DFT results

r²SCAN+SOC run on cubic AlPt3 finished: density of states within about 0.2 eV of the Fermi level = 0.616 states/eV per atom, mean Fermi velocity = 3.626 10⁵ m/s
DFT-LDA run on NbSi2V2 (space group #127), keeping the Ti2NbSi2 lattice finished: density of states within about 0.2 eV of the Fermi level = 0.875 states/eV per atom
HSE run on Ga2HfMo5 (space group #115), keeping the HfCr5Ga2 lattice (remark: doubtful) finished: density of states within about 0.2 eV of the Fermi level = 0.381 states/eV per atom
PBEsol+SOC run on Pd2Ni3In3 (space group P-62m) finished: density of states within about 0.2 eV of the Fermi level = 0.509 states/eV per atom
HSE run on Al4AuCaGe2 (space group #166) finished: density of states within about 0.2 eV of the Fermi level = 0.141 states/eV per atom
GGA-PBEsol run on CTi2 (space group #58), keeping the Sc2C lattice finished: density of states within about 0.2 eV of the Fermi level = 0.892 states/eV per atom, Drude plasma energy (mean over directions) = 3.231 eV, resistivity times mean free path, ρλ (mean over directions) = 12.83 10⁻¹⁶ Ω m²
vdW-DF2 run on CoHfMoZr (space group #99), keeping the HfZrMoRh lattice finished: density of states within about 0.2 eV of the Fermi level = 0.926 states/eV per atom, mean Fermi velocity = 3.296 10⁵ m/s, spin polarisation near the Fermi level = -9.71 %, largest spin moment on one atom = 0.712 μB
HISS run on Ag2BaIn2Mg (space group #164) finished: density of states within about 0.2 eV of the Fermi level = 0.457 states/eV per atom
GGA-PBEsol run on Li2Pd3Zn (space group #123) finished: density of states within about 0.2 eV of the Fermi level = 0.197 states/eV per atom, shear modulus (Hill average) = 48.13 GPa, Young's modulus (Hill average) = 125.2 GPa, elastic constant C11 = 147.3 GPa, elastic constant C12 = 86.99 GPa, elastic constant C13 = 81.48 GPa
r²SCAN run on Ba2O6ScZr (space group #225) finished: density of states within about 0.2 eV of the Fermi level = 0.703 states/eV per atom
WC run on Al2Bi2InP (space group #156), keeping the InAl2PSb2 lattice finished: density of states within about 0.2 eV of the Fermi level = 0.151 states/eV per atom
LAK run on HfMgPd2 (space group #225) finished: density of states within about 0.2 eV of the Fermi level = 0.536 states/eV per atom, mean Fermi velocity = 6.489 10⁵ m/s